Calculated properties

monoclinic LuCuSe2 (space group P21/c) (compare: mixture) was studied in LDA against the same mixture, where its LDA energy relative to the mixture of competing phases equals 12 meV/atom.